At the r2SCAN level, an O atom (bonded to 2 Ga and 1 Zn; 2.58 Å from the defect) at an O vacancy (charge 0; the missing O was bonded to 2 In, 1 Ga and 1 Zn; nearest metals In at 1.8 Å, In at 1.9 Å, Ga at 2.2 Å, Zn at 2.5 Å and Ga at 3.6 Å) in amorphous 1:3:2 indium-gallium-zinc oxide (remark: such values missed their lab check; a learned potential made the glass; the sign means little, as η is near 1) shows a C_Q(¹⁷O) of -4.55 MHz and an asymmetry parameter η of the electric field gradient tensor of 0.99.
At the LAK on r2SCAN geometries level, an O atom (neighbours Ga at 1.82 Å (which has 3 O), Zn at 1.89 Å (4 O), Zn at 1.91 Å (4 O); 2.72 Å from the defect) at an O vacancy (charge +1; the missing O was bonded to 1 Ga and 3 Zn; nearest metals Ga at 1.8 Å, Zn at 1.9 Å, Zn at 2.3 Å, Zn at 2.7 Å and Zn at 3.0 Å) in amorphous In-Ga-Zn oxide (In:Ga:Zn = 1:3:6) (remark: a learned potential made the glass; this form is never the stable one in HSE06) shows a s-orbital spin population in the atom's PAW sphere of 0.005 electrons and a n_p↑ − n_p↓ within the atomic PAW sphere of 0.069 electrons.
At the RPBE at r2SCAN's lattice level, C on O's site next to interstitial H in monoclinic HfO2 [P21/c] (charge -1, at a 4-fold site of O, C1 symmetry) shows a carbon–hydrogen bond distance in the defect center of 1.113 Å.
At the rev-vdW-DF2//r2SCAN+rVV10 level, the reaction [C5H6O2]H* + Hf(OtBu)4 → [C5H6O2]Hf(OtBu)3* + tBuOH (Hf(OtBu)4 = tetrakis(tert-butoxo)hafnium) at a full inhibitor layer of acetylacetone (enol) (bound by Hacac → C5H7O2* + ½ H2; 2.5 per nm²), less one molecule per cell, on clean ruthenium (0001) surface (1.57 nm² cell) (remark: not checked against measurements; the separated products may be too high) shows a ΔE_r for non-interacting reactants going to non-interacting products of -0.78 eV.
According to ωB97M-V without VV10//ωB97X-D3(BJ), gaseous InHMe2 (name: hydridodimethylindium) has a permanent dipole moment of 0.55 D.
According to r2SCAN-D4//ωB97X-D3(BJ), the gas-phase dissociation Ir(acac)(C2H4) → Ir(acac) + C2H4 (acac: acetylacetonato) (remark: not checked against measurements) has a bond strength (BDE, 0 K) of 2.60 eV.
According to LAK on r2SCAN geometries, an O atom (bonded to 3 In and 1 Ga; 3.12 Å from the defect) at interstitial H (charge -1; as a hydroxyl; nearest metals In at 2.4 Å, In at 2.5 Å, Ga at 2.8 Å, In at 2.9 Å and In at 3.0 Å) in amorphous oxide of In and Ga in the atomic ratio 1:1 (remark: such values missed their lab check; a learned potential made the glass; it may ionize in a larger cell; metals trap two of the electrons, and in HSE06 such forms are almost never as stable as charge +1; includes a lasting rearrangement of the glass) has a C_Q(¹⁷O) of 2.11 MHz.
According to PBEsol + Boltzmann transport with a constant mean free path, LaRu2P2 [I4/mmm] (r2SCAN structure) (remark: not checked against measurements) has an orbital magnetoresistance with the field perpendicular to the current (three-axis average, field × mean free path = 100 T nm) of 0.44 %, an orbital magnetoresistance with the field perpendicular to the current (three-axis average, field × mean free path = 1000 T nm) of 17 %, a longitudinal orbital magnetoresistance Δρ/ρ at Bℓ = 100 T nm, averaged over three axes of 0.20 % and a longitudinal orbital magnetoresistance Δρ/ρ at Bℓ = 1000 T nm, averaged over three axes of 8.9 %.
According to r2SCAN+rVV10, wz-AlN:Zn,Si with 25% Zn and 25% Si as percentages of all cation sites (stress-free, one quasi-random Al24Zn12Si12N48 cell, lowest unconstrained path found for polarization reversal in 48 formula units) has a cell volume per cation at the saddle point of 21.19 Å^3, a c/a at the transition state of 1.642 and a computed bandgap (at the transition state) of 2.21 eV.
At the r2SCAN+rVV10//rev-vdW-DF2 level, the reaction CHOH* → CH* + OH* on Al/Ni-terminated NiAl(110) (remark: not checked against measurements) shows a ΔE of reaction with adsorbates at infinite separation of -1.30 eV.
At the r2SCAN+rVV10 level, wurtzite GaN with Mg on 12.5% of the cation sites and Si on 12.5% of the cation sites (stress-free, one quasi-random Ga36Mg6Si6N48 cell) (remark: not checked against measurements) shows a static dielectric constant perpendicular to c at fixed strain of 9.58 and a κ_33 (static, fixed strain) of 10.54.
At the scalar-relativistic ωB97M-V level, an isolated pair of neutral K and Ni atoms (lowest electronic state found, relative to the separate atoms) (remark: not checked against measurements) shows a pair interaction energy at an interatomic distance of 0.2 Å of 9996.9 eV, a pair interaction energy at an interatomic distance of 0.25 Å of 6195.1 eV, a pair interaction energy at an interatomic distance of 0.3 Å of 3982.0 eV, a pair interaction energy at an interatomic distance of 0.35 Å of 2670.4 eV, a pair interaction energy at an interatomic distance of 0.4 Å of 1871.2 eV and a pair interaction energy at an interatomic distance of 0.45 Å of 1363.7 eV.
According to HSE06 on r2SCAN+rVV10 geometries, w-AlN:Y with Y at 33.3% of cation sites ((0001) film at +1% biaxial strain, one quasi-random Al32Y16N48 cell) (remark: this method missed its lab check) has a computed bandgap (counting any defect levels) of 3.84 eV.
According to PBEsol, diffusion of the Al vacancy along the Σ5 (210)[001] symmetric tilt grain boundary in L12 Al3Sc (remark: not checked against measurements) has an energy of the defect at the boundary minus that of the same defect in bulk Al₃Sc of -0.89 eV.
According to rev-vdW-DF2, gaseous Cr(C8H10)(CO)3 (C8H10 has SMILES Cc1cccc(C)c1) (from the crystal with space group P21/m, 2 formula units per primitive cell) has a permanent dipole moment of 6.31 D and an average Cr–C bond length of 2.086 Å.
At the PBEsol on r2SCAN geometries level, a substitutional W impurity at the Ti site (WTi) in pentatitanium trisilicide [P6₃/mcm, hexagonal] (the lowest of the inequivalent sites) (remark: not checked against measurements) shows a dissolution energy of W with elemental bulk W and Ti as reference states of 0.49 eV.